Calculated properties

PBEsol gives the (110) surface of MgScRhPt (F-43m) (8.9 Å film) an E$_{surf}$ of 1.6 J m⁻².